Calculations on Al3Ga2Hf [P-4m2] with LDA (VWN) yield a density of states within about 0.2 eV of the Fermi level of 0.392 states/eV per atom.
Calculations on Ni2C [P-62m] (fixed Ni2B cell) with r2SCAN yield a density of states within about 0.2 eV of the Fermi level of 0.386 states/eV per atom.
Calculations on Mn2P [I4/mcm] (under +2.4% shear between [001] and [110]) with optB86b-vdW yield a density of states within about 0.2 eV of the Fermi level of 1.211 states/eV per atom, an energy relative to the unstrained cell of 1.843 meV/atom and a shear stress of 2.244 GPa.
With HSE06, we obtain for Fe2CdSiP [I4mm] a density of states within about 0.2 eV of the Fermi level of 0.600 states/eV per atom.
With AM05, we obtain for AlPt2Si2 [C2/m] a density of states within about 0.2 eV of the Fermi level of 0.256 states/eV per atom.
With PBEsol, we obtain for Mo2SnP [Pmn21] (on the lattice of Mo2AsP) a density of states within about 0.2 eV of the Fermi level of 0.538 states/eV per atom.
With HSE06, we obtain for BiCe2O2 [I4/mmm] (remark: doubtful: it relaxed to a cell whose proportions differ from the given one's by over 8%) a density of states within about 0.2 eV of the Fermi level of 0.131 states/eV per atom, a spin polarisation near the Fermi level of 2.75 % and a largest spin moment on one atom of 0.922 μB.
Calculations on WNbTi2N2 [P4mm] with PBEsol yield a density of states within about 0.2 eV of the Fermi level of 0.831 states/eV per atom, a shear modulus (Hill average) of 110.7 GPa, a Young's modulus (Hill average) of 286.6 GPa, an elastic constant C11 of 424.0 GPa, an elastic constant C12 of 189.7 GPa and an elastic constant C13 of 154.1 GPa.
Calculations on CuRh [Amm2] with optB86b-vdW yield a density of states within about 0.2 eV of the Fermi level of 1.378 states/eV per atom.
With PBEsol, we obtain for AgRh2Y3 [P4/mmm] (remark: doubtful) a density of states within about 0.2 eV of the Fermi level of 0.726 states/eV per atom.
Calculations on Pt3Co [Pm-3m] (under biaxial strain of -3% in the (001) plane) with r²SCAN+rVV10 yield a density of states within about 0.2 eV of the Fermi level of 0.803 states/eV per atom, a mean Fermi velocity of 4.180 10⁵ m/s, a spin polarisation near the Fermi level of -11.17 % and a largest spin moment on one atom of 2.234 μB. In the lab, unstrained Pt3Co (L1_2 ordered, Pm-3m) shows an ordered moment of 1.64 μB (for Co, bulk, chemically ordered, polarized neutron scattering).
Calculations on Ge5C3 [Cm] (under biaxial strain of +2% in the (001) plane) with HSE06 yield a density of states within about 0.2 eV of the Fermi level of 0.053 states/eV per atom, an energy relative to the unstrained cell of 6.365 meV/atom and a mean in-plane stress, positive in tension of 3.478 GPa.